Computed values

compound & symmetry & functional & result & experimental value \\
\hline
NaI & No. 225 & LDA & static dielectric constant 6.9 & static permittivity 7.28 (NaCl structure, 288 K, at 1 MHz) \\
rock-salt PbSe & - & BLYP & ΔEf -0.61 eV atom⁻¹ & formation enthalpy -102.93 kJ/mol \\
wurtzite CuH & - & revTPSS & shear modulus (isotropic average) 32.0 GPa; Young's modulus (isotropic average) 88.4 GPa; effective isotropic Poisson ratio 0.381; elastic tensor component C11 166 GPa; elastic tensor component C12 105 GPa; elastic tensor component C13 102 GPa & - \\
Li2GeO3 & No. 36 & r2SCANh & highest Γ-point phonon frequency including LO-TO splitting 919 1/cm & - \\